Calculated properties

Formula & Case & Functional & Remark & Result \\
\hline
borophosphosilicate glass with three B and two P to 14 Si (modelled as Si28B6P4O75) & reaction Si-O + H2S → Si-SH + H-O of one molecule with one Si-O bond, at one 1.66 Å bond picked for a low transition state, with the attacked Si bonded to 4 O, and the leaving O to 1 P and 1 Si at an angle of 123° to the bond, before the molecule comes & r²SCAN+rVV10 & the glass is a bond-switching model & attacked-Si Bader charge 3.26 e; Bader charge of the leaving oxygen -1.59 e \\
hydrogenated amorphous silicon carbide (SiC:H) with 42% H (modelled as Si40C44H60) & reaction Si-CH3 + HBr → Si-Br + CH4 of one molecule with one Si-CH3 bond, at one 1.86 Å bond picked as typical, with the attacked Si bonded to 4 C, and the leaving C to 3 H and 1 Si at angles of 107°, 113° and 114° to the bond, at the transition state & r²SCAN+rVV10 & the glass is a bond-switching model; the highest of 2 saddles & attacked-Si Bader charge 2.38 e; Bader charge of the leaving carbon -0.07 e; Bader charge q of the Br from the incoming molecule -0.67 e; QTAIM charge of the transferred H atom 0.09 e \\
La2Si2O7 (amorphous) & reaction Si-O + H2S → Si-SH + H-O of one molecule with one Si-O bond, at one 1.61 Å bond picked for a low transition state, with the attacked Si bonded to 4 O, and the leaving O to 1 Si and 2 La at angles of 99° and 109° to the bond, at the transition state & r²SCAN+rVV10 & a learned potential made the glass; other bonds change too; the attacked bond doesn't fully break & attacked-Si Bader charge 3.21 e; Bader charge of the leaving oxygen -1.47 e; Bader charge q of the S from the incoming molecule -0.45 e; QTAIM charge of the transferred H atom 0.40 e \\
amorphous Y2Si2O7 & reaction Si-O + HF → Si-F + H-O of one molecule with one Si-O bond, at one 1.64 Å bond picked for a low transition state, with the attacked Si bonded to 4 O, and the leaving O to 1 Si and 2 Y at angles of 106° and 147° to the bond, in the product & r²SCAN+rVV10 & a learned potential made the glass; other bonds change too; the molecule splits at another bond first & attacked-Si Bader charge 3.26 e; Bader charge of the leaving oxygen -1.36 e; Bader charge q of the F from the incoming molecule -0.88 e; QTAIM charge of the transferred H atom 0.65 e \\
amorphous hydrogenated silicon carbonitride (a-SiCN:H) containing 21 at.% hydrogen (Si46N32C26H28 model) & reaction Si-C + HCl → Si-Cl + H-C of one molecule with one Si-C bond, at one 1.94 Å bond picked for a low transition state, with the attacked Si bonded to 2 N and 2 C, and the leaving C to 4 Si at angles of 85°, 91° and 134° to the bond, in the product & r²SCAN+rVV10 & the glass is a bond-switching model & attacked-Si Bader charge 2.87 e; Bader charge of the leaving carbon -2.15 e; Bader charge q of the Cl from the incoming molecule -0.73 e; QTAIM charge of the transferred H atom 0.00 e \\
SiO2 glass with six Si atoms per OH group (represented by Si36O75H6) & reaction Si-OH + CH3OH → Si-OCH3 + H2O of one molecule with one Si-OH bond, at one 1.61 Å bond picked as typical, with the attacked Si bonded to 4 O, and the leaving O to 1 H and 1 Si at an angle of 122° to the bond, before the molecule comes & r²SCAN+rVV10 & the glass is a bond-switching model & attacked-Si Bader charge 3.26 e; Bader charge of the leaving oxygen -1.46 e \\
non-crystalline SiOₓ of composition x = 1.75 (Si40O70 cell) & reaction Si-O + H2 → Si-H + H-O of one molecule with one Si-O bond, at one 1.65 Å bond picked for a low transition state, with the attacked Si bonded to 2 O and 2 Si, and the leaving O to 2 Si at an angle of 146° to the bond, in the product & r²SCAN+rVV10 & the glass is a bond-switching model & attacked-Si Bader charge 1.75 e; Bader charge of the leaving oxygen -1.44 e; AIM charge on the attacking hydrogen atom from the reactant molecule -0.62 e; QTAIM charge of the transferred H atom 0.65 e \\
a-SiOCN containing 11 at.% H (Si40O40N18C10H14 cell) & reaction Si-N + H2S → Si-SH + H-N of one molecule with one Si-N bond, at one 1.75 Å bond picked for a low product, with the attacked Si bonded to 2 O and 2 N, and the leaving N to 3 Si at angles of 125° and 126° to the bond, before the molecule comes & r²SCAN+rVV10 & the glass is a bond-switching model & attacked-Si Bader charge 3.18 e; Bader charge of the leaving nitrogen -2.29 e \\
fluorinated silicate glass (SiOF) containing 7 at.% F (Si36F8O68 cell) & reaction Si-O + H2S → Si-SH + H-O of one molecule with one Si-O bond, at one 1.62 Å bond picked for a low transition state, with the attacked Si bonded to 1 F and 3 O, and the leaving O to 2 Si at an angle of 122° to the bond, before the molecule comes & r²SCAN+rVV10 & the glass is a bond-switching model & attacked-Si Bader charge 3.27 e; Bader charge of the leaving oxygen -1.62 e \\